Calculated properties

Formula & Symmetry & Functional & Result \\
\hline
PdNi$_2$InSb & P3m1, No. 156 & PBEsol & average DOS within approximately ±0.4 eV of the Fermi level 0.521 states/eV per atom \\
Mg2CdS2Se & Cmc21 & LDA & electron effective mass 0.19 m0 \\